Simulation summary

| formula | case | functional | remark | initial-state Ga 1s binding-energy shift (relative to its element's mean in the defect-free film) [eV] | initial-state Ga 1s binding-energy shift (relative to the same atom without the defect) [eV] |
|---|---|---|---|---|---|
| amorphous indium-gallium oxide (1:5 In:Ga) | Ga atom (bonded to 5 O; 3.81 Å from the defect) at interstitial H (charge -1; as H on metal; nearest metals Ga at 1.5 Å, Ga at 2.7 Å, Ga at 2.8 Å, Ga at 2.9 Å and Ga at 3.1 Å) | r2SCAN | not checked against measurements; a learned potential made the glass; usually not the lowest form at this charge; without the cell's charged background, about 0.2 eV higher per unit of positive charge; with the core hole its sign may differ | 0.00 | -0.05 |
| amorphous multicomponent oxide with In, Ga and Zn cations in a mole ratio of 1:3:2 | Ga atom (bonded to 4 O; 3.55 Å from the defect) (the higher in shift of 2 such) at interstitial H (charge +1; as a hydroxyl; nearest metals Zn at 2.4 Å, In at 2.5 Å, Zn at 2.6 Å, Ga at 2.8 Å and Zn at 3.5 Å) | r2SCAN | not checked against measurements; a learned potential made the glass; without the cell's charged background, about 0.2 eV higher per unit of positive charge; with the core hole its sign may differ | 0.01 | 0.05 |
| amorphous multicomponent oxide with In, Ga and Zn cations in a mole ratio of 1:4:1 | Ga atom (bonded to 5 O; 2.77 Å from the defect) at interstitial H (charge +1; as a hydroxyl; nearest metals Ga at 2.4 Å, Ga at 2.4 Å, Ga at 2.8 Å, Zn at 3.0 Å and Ga at 3.1 Å) | r2SCAN | not checked against measurements; a learned potential made the glass; without the cell's charged background, about 0.2 eV higher per unit of positive charge; with the core hole its sign may differ | -0.05 | 0.11 |
| amorphous In-Ga oxide (In:Ga = 2:1) | Ga atom (bonded to 4 O; 3.40 Å from the defect) at interstitial H (charge -1; as H on metal; nearest metals In at 1.7 Å, In at 2.7 Å, In at 2.9 Å, In at 3.3 Å and In at 3.4 Å) | r2SCAN | not checked against measurements; a learned potential made the glass; usually not the lowest form at this charge; includes a lasting rearrangement of the glass; without the cell's charged background, about 0.2 eV higher per unit of positive charge; with the core hole its sign may differ | 0.25 | -0.12 |
| amorphous indium-gallium oxide (1:1 In:Ga) | Ga atom (bonded to 5 O; to 6 O without the defect; 2.24 Å from the defect) at an O vacancy with one H 3.2 Å away (charge -1; as H on metal; the missing O was bonded to 1 In and 2 Ga; the metals nearest to the vacant site are In at 1.7 Å, Ga at 1.7 Å, Ga at 2.2 Å, Ga at 2.6 Å and Ga at 3.5 Å) | r2SCAN | not checked against measurements; a learned potential made the glass; metals trap two of the electrons, and in HSE06 such forms are almost never as stable as charge +1; includes a lasting rearrangement of the glass; without the cell's charged background, about 0.2 eV higher per unit of positive charge; with the core hole its sign may differ | 0.34 | 0.43 |
| amorphous In-Ga-Zn oxide (In:Ga:Zn = 2:3:1) | Ga atom (bonded to 5 O and 1 H; to 6 O without the defect; 2.16 Å from the defect) at an O vacancy holding one H (charge +1; as H on metal; the missing O was bonded to 2 In and 2 Ga; nearest metals Ga at 1.9 Å, Ga at 2.2 Å, In at 2.4 Å, In at 2.4 Å and Zn at 3.5 Å) | r2SCAN | not checked against measurements; a learned potential made the glass; without the cell's charged background, about 0.2 eV higher per unit of positive charge; with the core hole its sign may differ | 0.02 | 0.35 |
| amorphous Ga2O3 | Ga atom (bonded to 5 O; to 6 O without the defect; 2.95 Å from the defect) at interstitial H (charge -1; as a hydroxyl; nearest metals Ga at 2.3 Å, Ga at 2.5 Å, Ga at 2.7 Å, Ga at 2.8 Å and Ga at 3.0 Å) | r2SCAN | not checked against measurements; a learned potential made the glass; metals trap two of the electrons; includes a lasting rearrangement of the glass; without the cell's charged background, about 0.2 eV higher per unit of positive charge; with the core hole its sign may differ | 0.01 | 0.19 |
| amorphous multicomponent oxide with In, Ga and Zn cations in a mole ratio of 3:2:1 | Ga atom (bonded to 4 O; 3.49 Å from the defect) at interstitial H (charge -1; as H on metal; nearest metals Zn at 1.8 Å, In at 1.8 Å, In at 2.7 Å, Zn at 3.3 Å and Zn at 3.3 Å) | r2SCAN | not checked against measurements; a learned potential made the glass; usually not the lowest form at this charge; without the cell's charged background, about 0.2 eV higher per unit of positive charge; with the core hole its sign may differ | 0.00 | -0.05 |
| amorphous gallium-zinc oxide (5:1 Ga:Zn) | Ga atom (bonded to 5 O; 3.34 Å from the defect) at an O vacancy (charge +2; the missing O was bonded to 2 Ga and 1 Zn; nearest metals Zn at 2.2 Å, Ga at 2.4 Å, Ga at 2.9 Å, Zn at 3.3 Å and Ga at 3.3 Å) | r2SCAN | not checked against measurements; a learned potential made the glass; includes a lasting rearrangement of the glass; without the cell's charged background, about 0.2 eV higher per unit of positive charge; with the core hole its sign may differ | -0.48 | -0.08 |
| amorphous multicomponent oxide with In, Ga and Zn cations in a mole ratio of 1:3:6 | Ga atom (with a share of the trapped electrons; neighbours O at 1.92, 1.93 and 1.94 Å; nearest metal Zn at 2.41 Å; 3.89 Å from the defect) at an O vacancy holding one H (charge -1; as H on metal; the missing O was bonded to 1 Ga and 3 Zn; nearest metals Ga at 1.8 Å, Zn at 2.0 Å, Zn at 2.0 Å, Zn at 2.6 Å and In at 3.3 Å) | r2SCAN | not checked against measurements; a learned potential made the glass; it may ionize in a larger cell; metals trap two of the electrons, and in HSE06 such forms are almost never as stable as charge +1; without the cell's charged background, about 0.2 eV higher per unit of positive charge; with the core hole its sign may differ | -0.29 | -0.33 |
| amorphous indium-gallium oxide (1:2 In:Ga) | Ga atom (bonded to 5 O; 3.64 Å from the defect) at an O vacancy (charge +2; the missing O was bonded to 1 In and 2 Ga; nearest metals Ga at 2.4 Å, In at 2.5 Å, Ga at 2.5 Å, In at 3.1 Å and Ga at 3.6 Å) | r2SCAN | not checked against measurements; a learned potential made the glass; includes a lasting rearrangement of the glass; without the cell's charged background, about 0.2 eV higher per unit of positive charge; with the core hole its sign may differ | 0.16 | -0.07 |
| amorphous gallium-zinc oxide (1:1 Ga:Zn) | Ga atom (bonded to 5 O; 2.96 Å from the defect) at interstitial H (charge -1; as a hydroxyl; nearest metals Zn at 2.2 Å, Zn at 2.5 Å, Ga at 2.7 Å, Ga at 2.8 Å and Ga at 3.0 Å) | r2SCAN | not checked against measurements; a learned potential made the glass; metals trap two of the electrons; without the cell's charged background, about 0.2 eV higher per unit of positive charge; with the core hole its sign may differ | 0.10 | -0.07 |
| amorphous gallium-zinc oxide (2:1 Ga:Zn) | Ga atom (bonded to 5 O; 3.85 Å from the defect) at an O vacancy with one H 3.0 Å away (charge -1; as H on metal; the missing O was bonded to 2 Ga and 2 Zn; the metals nearest to the vacant site are Ga at 1.1 Å, Ga at 1.7 Å, Zn at 2.5 Å, Ga at 3.2 Å and Zn at 3.4 Å) | r2SCAN | not checked against measurements; a learned potential made the glass; metals trap two of the electrons; includes a lasting rearrangement of the glass; without the cell's charged background, about 0.2 eV higher per unit of positive charge; with the core hole its sign may differ | -0.48 | -0.45 |
| amorphous multicomponent oxide with In, Ga and Zn cations in a mole ratio of 1:1:2 | Ga atom (bonded to 4 O; 3.60 Å from the defect) at interstitial H (charge -1; as H on metal; nearest metals Zn at 1.6 Å, Ga at 1.8 Å, Zn at 2.9 Å, Ga at 3.0 Å and Ga at 3.3 Å) | r2SCAN | not checked against measurements; a learned potential made the glass; usually not the lowest form at this charge; includes a lasting rearrangement of the glass; without the cell's charged background, about 0.2 eV higher per unit of positive charge; with the core hole its sign may differ | -0.23 | -0.43 |
| amorphous indium-gallium oxide (3:1 In:Ga) | Ga atom (bonded to 5 O; to 6 O without the defect; 2.16 Å from the defect) at an O vacancy holding two H (charge 0; as two H on metals; the missing O was bonded to 3 In and 1 Ga; nearest metals In at 2.1 Å, Ga at 2.2 Å, In at 2.3 Å, In at 2.4 Å and In at 3.3 Å) | r2SCAN | not checked against measurements; a learned potential made the glass; with the core hole its sign may differ | -0.09 | 0.43 |
| amorphous gallium-zinc oxide (1:5 Ga:Zn) | Ga atom (bonded to 4 O; 3.65 Å from the defect) at interstitial H (charge -1; as H on metal; nearest metals Zn at 1.6 Å, Zn at 1.8 Å, Zn at 3.1 Å, Zn at 3.2 Å and Ga at 3.3 Å) | r2SCAN | not checked against measurements; a learned potential made the glass; usually not the lowest form at this charge; without the cell's charged background, about 0.2 eV higher per unit of positive charge; with the core hole its sign may differ | 0.01 | -0.13 |